First-principles data

With DFT (PBEsol), we obtain for CaAuP [P63/mmc] (wavelength: 633, thickness: 10) a mean absorption of a small sphere in water from 400 to 700 nm of 13.7 μm² per μm³, a mean absorption of a small sphere in water from 700 to 1350 nm of 2.84 μm² per μm³ and a mean ε2 of the transitions between bands from 800 to 2500 nm of 10.8.

Calculations on Ca7Sb3N2 [I4/mmm] (wavelength: 633, thickness: 10) with DFT (PBEsol) yield a mean absorption of a small sphere in water from 400 to 700 nm of 5.2 μm² per μm³, a mean absorption of a small sphere in water from 700 to 1350 nm of 7.9 μm² per μm³ and a mean ε2 of the transitions between bands from 800 to 2500 nm of 7.0.